Computed values

compound & case & method & remark & result \\
\hline
atomic O on unsupported 1L MoSe2 & adsorbate loading of 0.66 per nm² & r2SCAN+rVV10 & - & slab deformation energy 0.80 eV; interaction energy (E_int) of the distorted fragments, adsorbate and surface -3.54 eV; E_ads,nl (nonlocal dispersion part of the adsorption energy) -0.14 eV; adsorption-induced change in zero-point energy 0.11 eV; ω_max of the adsorbate (harmonic) 716 1/cm \\
SiH(NMe2)3 adsorbed on bare Co(0001) & coverage 1.19 per nm², intact & r2SCAN+rVV10 & at best metastable, as a reacted form is lower in r2SCAN+rVV10 & slab deformation energy 0.06 eV; E_def(adsorbate) 0.29 eV; interaction energy (E_int) of the distorted fragments, adsorbate and surface -1.67 eV; E_ads,nl (nonlocal dispersion part of the adsorption energy) -0.80 eV \\
trisilylamine adsorbed on Si(100)-(2×1), with one H on each dimer atom & molecularly adsorbed at 0.85 per nm² & r2SCAN+rVV10 & - & slab deformation energy 0.00 eV; E_def(adsorbate) 0.03 eV; interaction energy (E_int) of the distorted fragments, adsorbate and surface -0.45 eV; E_ads,nl (nonlocal dispersion part of the adsorption energy) -0.31 eV \\
CH4 adsorbed on Mo(110), with half a layer of O in threefold hollows (2×1) & coverage 0.89 per nm², intact & r2SCAN+rVV10 & - & slab deformation energy 0.00 eV; E_def(adsorbate) 0.00 eV; interaction energy (E_int) of the distorted fragments, adsorbate and surface -0.21 eV; E_ads,nl (nonlocal dispersion part of the adsorption energy) -0.14 eV; adsorption-induced change in zero-point energy 0.02 eV; ω_max of the adsorbate (harmonic) 3136 1/cm \\
MeSH adsorbed on bare anatase TiO2(101) & coverage 0.86 per nm², intact & r2SCAN+rVV10 & - & slab deformation energy 0.14 eV; E_def(adsorbate) 0.02 eV; interaction energy (E_int) of the distorted fragments, adsorbate and surface -1.12 eV; E_ads,nl (nonlocal dispersion part of the adsorption energy) -0.24 eV; adsorption-induced change in zero-point energy 0.06 eV; ω_max of the adsorbate (harmonic) 3152 1/cm \\
adsorption structure of OH on unterminated cubic TaN(100), distorted & molecularly adsorbed at 0.65 per nm² & r2SCAN+rVV10 & the thin slab distorts; the surface is metastable, as it has a lower form & slab deformation energy 0.45 eV; E_def(adsorbate) 0.01 eV; interaction energy (E_int) of the distorted fragments, adsorbate and surface -5.09 eV; E_ads,nl (nonlocal dispersion part of the adsorption energy) -0.09 eV; adsorption-induced change in zero-point energy 0.12 eV; ω_max of the adsorbate (harmonic) 3817 1/cm \\
SiHMe3 adsorbed on bare bixbyite In2O3(111) & molecularly adsorbed at 0.56 per nm² & r2SCAN+rVV10 & at best metastable, as a reacted form is lower in r2SCAN+rVV10 & slab deformation energy 0.04 eV; E_def(adsorbate) 0.05 eV; interaction energy (E_int) of the distorted fragments, adsorbate and surface -0.92 eV; E_ads,nl (nonlocal dispersion part of the adsorption energy) -0.36 eV \\
Si(nPr)(OMe)3 adsorbed on bare Cu(111) & molecularly adsorbed at 0.67 per nm² & r2SCAN+rVV10 & - & slab deformation energy 0.07 eV; E_def(adsorbate) 0.12 eV; interaction energy (E_int) of the distorted fragments, adsorbate and surface -1.48 eV; E_ads,nl (nonlocal dispersion part of the adsorption energy) -0.73 eV \\
tricarbonyl(2,3-dimethylbutadiene)ruthenium adsorbed on bare RuO2(110) & molecularly adsorbed at 0.85 per nm² & r2SCAN+rVV10 & the slab's magnetism is unchecked; the slab's magnetism is probably much exaggerated & slab deformation energy 2.65 eV; E_def(adsorbate) 5.64 eV; interaction energy (E_int) of the distorted fragments, adsorbate and surface -10.84 eV; E_ads,nl (nonlocal dispersion part of the adsorption energy) -0.77 eV \\
CF2 on hydroxylated m-HfO2(-111) (2.3 terminal OH, 2.3 bridging OH, 2.3 H2O per nm²) & molecularly adsorbed at 0.76 per nm² & r2SCAN+rVV10 & at best metastable, as a reacted form is lower in r2SCAN+rVV10; a bond of the surface opens & slab deformation energy 1.62 eV; E_def(adsorbate) 0.65 eV; interaction energy (E_int) of the distorted fragments, adsorbate and surface -3.89 eV; E_ads,nl (nonlocal dispersion part of the adsorption energy) -0.27 eV; adsorption-induced change in zero-point energy 0.09 eV; ω_max of the adsorbate (harmonic) 1170 1/cm \\
GaEt3 adsorbed on bare Rh(111) & molecularly adsorbed at 1.01 per nm² & r2SCAN+rVV10 & at best metastable, as a reacted form is lower in r2SCAN+rVV10 & slab deformation energy 0.05 eV; E_def(adsorbate) 0.19 eV; interaction energy (E_int) of the distorted fragments, adsorbate and surface -1.28 eV; E_ads,nl (nonlocal dispersion part of the adsorption energy) -0.64 eV \\
trimethyl(pyrrolidino)silane adsorbed on TiN(111), with a full layer of NH in the places of the next N & molecularly adsorbed at 1.08 per nm² & r2SCAN+rVV10 & an idealized termination & slab deformation energy 0.03 eV; E_def(adsorbate) 0.01 eV; interaction energy (E_int) of the distorted fragments, adsorbate and surface -0.78 eV; E_ads,nl (nonlocal dispersion part of the adsorption energy) -0.58 eV \\
SiH3 adsorbed on amorphous Al2O3 with 7.2 OH per nm² & coverage 0.90 per nm², intact & r2SCAN+rVV10 & one small patch, and a learned potential made the glass; the surface is metastable, as it has a lower form & slab deformation energy 0.91 eV; E_def(adsorbate) 0.00 eV; interaction energy (E_int) of the distorted fragments, adsorbate and surface -1.37 eV; E_ads,nl (nonlocal dispersion part of the adsorption energy) -0.21 eV; adsorption-induced change in zero-point energy 0.15 eV; ω_max of the adsorbate (harmonic) 2262 1/cm \\
SiMe3(NMe2) adsorbed on bare hexagonal La2O3(0001) & molecularly adsorbed at 0.83 per nm² & r2SCAN+rVV10 & - & slab deformation energy 0.08 eV; E_def(adsorbate) 0.14 eV; interaction energy (E_int) of the distorted fragments, adsorbate and surface -1.17 eV; E_ads,nl (nonlocal dispersion part of the adsorption energy) -0.50 eV \\
adsorbed NH2 on alpha-cristobalite SiO2(101), 4.9 single SiOH/nm² & molecularly adsorbed at 0.61 per nm² & r2SCAN+rVV10 & - & slab deformation energy 0.22 eV; E_def(adsorbate) 0.01 eV; interaction energy (E_int) of the distorted fragments, adsorbate and surface -0.82 eV; E_ads,nl (nonlocal dispersion part of the adsorption energy) -0.07 eV; adsorption-induced change in zero-point energy 0.10 eV; ω_max of the adsorbate (harmonic) 3483 1/cm \\
acetylacetone (enol) adsorbed on bare β-Si3N4(0001) & coverage 0.67 per nm², intact & r2SCAN+rVV10 & the surface is metastable, as it has a lower form; at best metastable, as a reacted form is lower in r2SCAN+rVV10 & slab deformation energy 1.21 eV; E_def(adsorbate) 3.58 eV; interaction energy (E_int) of the distorted fragments, adsorbate and surface -8.67 eV; E_ads,nl (nonlocal dispersion part of the adsorption energy) -0.52 eV \\
H2O on mono-H-terminated Ge(100)-(2×1), both dimer atoms carrying one H each & molecularly adsorbed at 0.78 per nm² & r2SCAN+rVV10 & - & slab deformation energy 0.01 eV; E_def(adsorbate) 0.00 eV; interaction energy (E_int) of the distorted fragments, adsorbate and surface -0.27 eV; E_ads,nl (nonlocal dispersion part of the adsorption energy) -0.10 eV; adsorption-induced change in zero-point energy 0.04 eV; ω_max of the adsorbate (harmonic) 3844 1/cm \\
W(CO)6 adsorbed on the Ru(0001)(2×2)-O surface with O in hcp hollows at 1/4 ML & molecularly adsorbed at 0.99 per nm² & r2SCAN+rVV10 & at best metastable, as a reacted form is lower in r2SCAN+rVV10 & slab deformation energy 0.97 eV; E_def(adsorbate) 2.86 eV; interaction energy (E_int) of the distorted fragments, adsorbate and surface -6.84 eV; E_ads,nl (nonlocal dispersion part of the adsorption energy) -1.16 eV \\
OH adsorbed on a free monolayer of WSe2 & coverage 0.66 per nm², intact & r2SCAN+rVV10 & - & slab deformation energy 0.01 eV; E_def(adsorbate) 0.00 eV; interaction energy (E_int) of the distorted fragments, adsorbate and surface -0.55 eV; E_ads,nl (nonlocal dispersion part of the adsorption energy) -0.10 eV; adsorption-induced change in zero-point energy 0.08 eV; ω_max of the adsorbate (harmonic) 3732 1/cm \\
atomic F adsorbed on 4H-SiC(0001), with one H on each top Si atom & adsorbate loading of 1.02 per nm² & r2SCAN+rVV10 & at best metastable, as a reacted form is lower in r2SCAN+rVV10; a bond of the surface opens & slab deformation energy 3.26 eV; interaction energy (E_int) of the distorted fragments, adsorbate and surface -5.38 eV; E_ads,nl (nonlocal dispersion part of the adsorption energy) -0.07 eV; adsorption-induced change in zero-point energy 0.07 eV; ω_max of the adsorbate (harmonic) 782 1/cm \\
(2,4-dimethylpentadienyl)(ethylcyclopentadienyl)ruthenium adsorbed on bare β-Mo2N(001) & coverage 0.69 per nm², intact & r2SCAN+rVV10 & partly dissociated, with a bond stretched by over 18%; the surface is metastable, as it has a lower form & slab deformation energy 1.94 eV; E_def(adsorbate) 6.73 eV; interaction energy (E_int) of the distorted fragments, adsorbate and surface -11.74 eV; E_ads,nl (nonlocal dispersion part of the adsorption energy) -1.47 eV \\
TiCl4 on the bare niobium (110) surface & molecularly adsorbed at 0.81 per nm² & r2SCAN+rVV10 & - & slab deformation energy 0.32 eV; E_def(adsorbate) 3.82 eV; interaction energy (E_int) of the distorted fragments, adsorbate and surface -9.14 eV; E_ads,nl (nonlocal dispersion part of the adsorption energy) -0.78 eV; adsorption-induced change in zero-point energy 0.02 eV; ω_max of the adsorbate (harmonic) 292 1/cm \\
HCl adsorbed on W(110), with half a layer of O in threefold hollows (2×1) & coverage 0.88 per nm², intact & r2SCAN+rVV10 & at best metastable, as a reacted form is lower in r2SCAN+rVV10 & slab deformation energy 0.02 eV; E_def(adsorbate) 0.01 eV; interaction energy (E_int) of the distorted fragments, adsorbate and surface -0.38 eV; E_ads,nl (nonlocal dispersion part of the adsorption energy) -0.17 eV; adsorption-induced change in zero-point energy 0.04 eV; ω_max of the adsorbate (harmonic) 2675 1/cm \\
H adatom on clean TaC(100) & adsorbate loading of 0.78 per nm² & r2SCAN+rVV10 & - & slab deformation energy 0.37 eV; interaction energy (E_int) of the distorted fragments, adsorbate and surface -2.85 eV; E_ads,nl (nonlocal dispersion part of the adsorption energy) -0.01 eV; adsorption-induced change in zero-point energy 0.17 eV; ω_max of the adsorbate (harmonic) 1707 1/cm \\